Computed values

## amorphous In-Ga-Zn oxide (In:Ga:Zn = 1:1:2), Zn atom (bonded to 4 O; 2.46 Å from the defect) at interstitial H (charge -1; as a hydroxyl; nearest metals Zn at 2.4 Å, Zn at 2.5 Å, Zn at 2.6 Å, Zn at 2.7 Å and In at 2.8 Å)
DFT-r2SCAN results
remark: such values missed their lab check; a learned potential made the glass; it may ionize in a larger cell; metals trap two of the electrons, and in HSE06 such forms are almost never as stable as charge +1
⁶⁷Zn quadrupolar coupling constant C_Q: -25.4 MHz
ηQ: 0.53

## non-crystalline In–Ga–Zn oxide with [In]:[Ga]:[Zn] = 3:2:1, Zn atom (bonded to 5 O; 2.85 Å from the defect) at interstitial H (charge +1; as a hydroxyl; nearest metals In at 2.3 Å, In at 2.5 Å, In at 2.6 Å, Zn at 2.7 Å and In at 2.8 Å)
DFT-r2SCAN results
remark: such values missed their lab check; a learned potential made the glass
⁶⁷Zn quadrupolar coupling constant C_Q: -26.9 MHz
ηQ: 0.51

## a-GaZnO (Ga:Zn = 1:2), Zn atom (with a share of the trapped electrons; neighbours O at 1.94, 1.98 and 2.00 Å; nearest metal Zn at 2.50 Å; 1.76 Å from the defect) at an O vacancy with one H 3.9 Å away (charge -1; as H on metal; the missing O was bonded to 4 Zn; the metals nearest to the vacant site are Zn at 1.6 Å, Zn at 1.8 Å, Zn at 1.9 Å, Zn at 2.1 Å and Zn at 2.9 Å)
LAK on r2SCAN geometries results
remark: such values missed their lab check; a learned potential made the glass; it may ionize in a larger cell; metals trap two of the electrons, and in HSE06 such forms are almost never as stable as charge +1
⁶⁷Zn quadrupolar coupling constant C_Q: 13.8 MHz
ηQ: 0.48

## a-InZnO (In:Zn = 1:3), Zn atom (bonded to 4 O at 1.89 to 2.10 Å), quenched sample no. 6, free of defects
HSE06 on r2SCAN geometries results
remark: such values missed their lab check; a learned potential made the glass
⁶⁷Zn quadrupolar coupling constant C_Q: -28.6 MHz

## a-InZnO (In:Zn = 1:1), Zn atom (bonded to 4 O; 3.07 Å from the defect) at an O vacancy holding one H (charge +1; as H on metal; the missing O was bonded to 1 In and 3 Zn; nearest metals Zn at 2.0 Å, In at 2.2 Å, Zn at 2.3 Å, In at 3.0 Å and Zn at 3.1 Å)
HSE06 on r2SCAN geometries results
remark: such values missed their lab check; a learned potential made the glass; includes a lasting rearrangement of the glass
⁶⁷Zn quadrupolar coupling constant C_Q: -21.2 MHz

## non-crystalline In–Ga–Zn oxide with [In]:[Ga]:[Zn] = 2:1:3, Zn atom (bonded to 4 O; 3.89 Å from the defect) at an O vacancy (charge +2; the missing O was bonded to 3 In and 1 Zn; nearest metals In at 2.1 Å, In at 2.4 Å, In at 2.7 Å, Zn at 2.8 Å and Zn at 3.4 Å)
DFT-r2SCAN results
remark: such values missed their lab check; a learned potential made the glass; includes a lasting rearrangement of the glass
⁶⁷Zn quadrupolar coupling constant C_Q: 21.9 MHz
ηQ: 0.61

## non-crystalline In–Ga–Zn oxide with [In]:[Ga]:[Zn] = 5:1:3, Zn atom (bonded to 5 O; 3.11 Å from the defect) at interstitial H (charge +1; as a hydroxyl; nearest metals In at 2.5 Å, In at 2.6 Å, Zn at 2.6 Å, In at 2.7 Å and Zn at 2.7 Å)
HSE06 on r2SCAN geometries results
remark: such values missed their lab check; a learned potential made the glass
⁶⁷Zn quadrupolar coupling constant C_Q: -21.1 MHz

## amorphous Ga-Zn oxide (Ga:Zn = 1:5), Zn atom (bonded to 4 O; 3.61 Å from the defect) at an O vacancy holding two H (charge +2; as one H on metal and a hydroxyl; the missing O was bonded to 1 Ga and 3 Zn; nearest metals Ga at 1.7 Å, Zn at 2.1 Å, Zn at 2.1 Å, Zn at 2.3 Å and Zn at 3.4 Å)
LAK on r2SCAN geometries results
remark: such values missed their lab check; a learned potential made the glass
⁶⁷Zn quadrupolar coupling constant C_Q: 25.0 MHz

## a-InZnO (In:Zn = 1:2), Zn atom (bonded to 4 O; 2.73 Å from the defect) at an O vacancy holding one H (charge +1; as H on metal; the missing O was bonded to 2 In and 2 Zn; nearest metals Zn at 1.9 Å, In at 2.1 Å, In at 2.2 Å, Zn at 2.7 Å and Zn at 3.4 Å)
HSE06 on r2SCAN geometries results
remark: such values missed their lab check; a learned potential made the glass; includes a lasting rearrangement of the glass
⁶⁷Zn quadrupolar coupling constant C_Q: 26.9 MHz

## amorphous In-Zn oxide (In:Zn = 1:5), Zn atom (bonded to 4 O; 2.54 Å from the defect) at interstitial H (charge +1; as a hydroxyl; nearest metals Zn at 2.4 Å, Zn at 2.5 Å, Zn at 2.5 Å, Zn at 2.6 Å and In at 2.7 Å)
DFT-r2SCAN results
remark: such values missed their lab check; a learned potential made the glass
⁶⁷Zn quadrupolar coupling constant C_Q: 14.7 MHz
ηQ: 0.79

## non-crystalline In–Ga–Zn oxide with [In]:[Ga]:[Zn] = 1:3:2, Zn atom (neighbours O at 1.93, 1.94, 1.97 and 2.03 Å; nearest metal Ga at 2.83 Å; 3.93 Å from the defect) at interstitial H (charge +1; as a hydroxyl; nearest metals Ga at 2.4 Å, In at 2.5 Å, In at 2.5 Å, Zn at 2.7 Å and Ga at 2.9 Å)
HSE06 on r2SCAN geometries results
remark: such values missed their lab check; a learned potential made the glass
⁶⁷Zn quadrupolar coupling constant C_Q: 16.3 MHz
ηQ: 0.69

## non-crystalline In–Ga–Zn oxide with [In]:[Ga]:[Zn] = 1:2:1, Zn atom (neighbours O at 1.97, 1.97, 2.03 and 2.07 Å; nearest metal Ga at 2.78 Å; 2.9 Å from the defect) at interstitial H (charge +1; as a hydroxyl; nearest metals Ga at 2.5 Å, Ga at 2.5 Å, Zn at 2.9 Å, In at 3.0 Å and In at 3.9 Å)
HSE06 on r2SCAN geometries results
remark: such values missed their lab check; a learned potential made the glass
⁶⁷Zn quadrupolar coupling constant C_Q: -21.2 MHz
ηQ: 0.79

## a-InZnO (In:Zn = 2:1), Zn atom (bonded to 4 O; 3.65 Å from the defect) (the higher in coupling of 2 such) at an O vacancy (charge +2; the missing O was bonded to 1 In and 3 Zn; nearest metals Zn at 1.9 Å, Zn at 2.3 Å, Zn at 2.4 Å, In at 2.5 Å and In at 3.3 Å)
DFT-r2SCAN results
remark: such values missed their lab check; a learned potential made the glass
⁶⁷Zn quadrupolar coupling constant C_Q: 14.9 MHz
ηQ: 0.59

## amorphous In-Zn oxide (In:Zn = 5:1), Zn atom (bonded to 4 O; 3.61 Å from the defect) at interstitial H (charge -1; as H on metal; nearest metals In at 1.9 Å, In at 1.9 Å, In at 3.2 Å, In at 3.2 Å and In at 3.5 Å)
LAK on r2SCAN geometries results
remark: such values missed their lab check; a learned potential made the glass; usually not the lowest form at this charge; includes a lasting rearrangement of the glass; the sign means little, as η is near 1
⁶⁷Zn quadrupolar coupling constant C_Q: -17.0 MHz

## amorphous In-Ga-Zn oxide (In:Ga:Zn = 5:1:6), Zn atom (bonded to 4 O; 3.59 Å from the defect) at an O vacancy holding one H (charge +1; as H on metal; the missing O was bonded to 2 In and 2 Zn; nearest metals Zn at 1.7 Å, In at 2.0 Å, In at 2.6 Å, Zn at 2.8 Å and Zn at 3.0 Å)
HSE06 on r2SCAN geometries results
remark: such values missed their lab check; a learned potential made the glass
⁶⁷Zn quadrupolar coupling constant C_Q: 17.6 MHz

## non-crystalline In–Ga–Zn oxide with [In]:[Ga]:[Zn] = 4:2:3, Zn atom (bonded to 5 O; 3.15 Å from the defect) at an O vacancy holding one H (charge -1; as H on metal; the missing O was bonded to 3 In and 1 Zn; nearest metals In at 2.0 Å, In at 2.0 Å, Zn at 2.3 Å, In at 2.7 Å and Zn at 3.2 Å)
LAK on r2SCAN geometries results
remark: such values missed their lab check; a learned potential made the glass; it may ionize in a larger cell; metals trap two of the electrons, and in HSE06 such forms are almost never as stable as charge +1; the sign means little, as η is near 1
⁶⁷Zn quadrupolar coupling constant C_Q: 14.1 MHz

## non-crystalline In–Ga–Zn oxide with [In]:[Ga]:[Zn] = 2:3:1, Zn atom (neighbours O at 1.94, 1.95, 2.05 and 2.39 Å; H at 1.67 Å; nearest metal Zn at 2.93 Å; 1.67 Å from the defect) at interstitial H (charge -1; as H on metal; nearest metals Zn at 1.7 Å, Ga at 2.0 Å, In at 2.2 Å, In at 2.3 Å and Zn at 2.9 Å)
HSE06 on r2SCAN geometries results
remark: such values missed their lab check; a learned potential made the glass; usually not the lowest form at this charge; the sign means little, as η is near 1
⁶⁷Zn quadrupolar coupling constant C_Q: 15.0 MHz
ηQ: 0.95

## a-GaZnO (Ga:Zn = 1:1), Zn atom (bonded to 4 O at 1.91 to 2.11 Å), quenched sample no. 6, free of defects
DFT-r2SCAN results
remark: such values missed their lab check; a learned potential made the glass
⁶⁷Zn quadrupolar coupling constant C_Q: -15.3 MHz
ηQ: 0.52

## non-crystalline In–Ga–Zn oxide with [In]:[Ga]:[Zn] = 3:1:1, Zn atom (bonded to 4 O at 1.95 to 2.07 Å), quenched sample no. 5, free of defects
DFT-r2SCAN results
remark: such values missed their lab check; a learned potential made the glass; the sign means little, as η is near 1
⁶⁷Zn quadrupolar coupling constant C_Q: -17.3 MHz
ηQ: 0.97

## non-crystalline In–Ga–Zn oxide with [In]:[Ga]:[Zn] = 1:3:6, Zn atom (bonded to 4 O; 2.62 Å from the defect) at interstitial H (charge -1; as a hydroxyl; nearest metals Zn at 2.5 Å, Zn at 2.6 Å, In at 2.7 Å, In at 2.8 Å and In at 3.1 Å)
DFT-r2SCAN results
remark: such values missed their lab check; a learned potential made the glass; metals trap two of the electrons, and in HSE06 such forms are almost never as stable as charge +1
⁶⁷Zn quadrupolar coupling constant C_Q: -13.5 MHz
ηQ: 0.69

## amorphous In-Ga-Zn oxide (In:Ga:Zn = 1:4:1), Zn atom (bonded to 3 O and 1 H; to 4 O without the defect; 1.80 Å from the defect) at interstitial H (charge -1; as H on metal; nearest metals Ga at 1.6 Å, Zn at 1.8 Å, Ga at 2.8 Å, Ga at 2.9 Å and Ga at 3.0 Å)
HSE06 on r2SCAN geometries results
remark: such values missed their lab check; a learned potential made the glass; usually not the lowest form at this charge
⁶⁷Zn quadrupolar coupling constant C_Q: 23.6 MHz

## a-GaZnO (Ga:Zn = 2:1), Zn atom (bonded to 4 O; 3.89 Å from the defect) at an O vacancy holding one H (charge -1; as H on metal; the missing O was bonded to 2 Ga and 1 Zn; nearest metals Ga at 1.6 Å, Zn at 1.8 Å, Ga at 3.1 Å, Zn at 3.4 Å and Ga at 3.5 Å)
LAK on r2SCAN geometries results
remark: such values missed their lab check; a learned potential made the glass; metals trap two of the electrons
⁶⁷Zn quadrupolar coupling constant C_Q: 16.8 MHz

## non-crystalline In–Ga–Zn oxide with [In]:[Ga]:[Zn] = 2:1:2, Zn atom (bonded to 4 O; 2.49 Å from the defect) at interstitial H (charge +1; as a hydroxyl; nearest metals Zn at 2.4 Å, Zn at 2.5 Å, Zn at 2.5 Å, In at 2.6 Å and In at 3.0 Å)
HSE06 on r2SCAN geometries results
remark: such values missed their lab check; a learned potential made the glass; includes a lasting rearrangement of the glass
⁶⁷Zn quadrupolar coupling constant C_Q: -18.7 MHz

## a-GaZnO (Ga:Zn = 5:1), Zn atom (bonded to 5 O; to 4 O without the defect; 2.50 Å from the defect) at interstitial H (charge -1; as a hydroxyl; nearest metals Ga at 2.2 Å, Zn at 2.5 Å, Ga at 2.5 Å, Ga at 2.7 Å and Ga at 3.1 Å)
LAK on r2SCAN geometries results
remark: such values missed their lab check; a learned potential made the glass; metals trap two of the electrons; includes a lasting rearrangement of the glass
⁶⁷Zn quadrupolar coupling constant C_Q: 22.5 MHz